Simulation summary

Compound	Symmetry	System	Theory	Remark	V$_{atom}$ (PBE) [Å^3/atom]	Energy of formation calculated with the PBE functional [eV per atom]
Sc$_{2}$Hf$_{5}$O$_{13}$	P1	compare: mixture	GGA-PBE	-	11.55	-3.445
TiMoB4	P6/mmm	compare: mixture	GGA-PBE	-	8.64	-0.695
TaRhP	Pnma	compare: mixture	GGA-PBE	-	14.30	-0.809
LaPrN2	P3m1	compare: mixture	GGA-PBE	4f levels left out	21.64	-1.240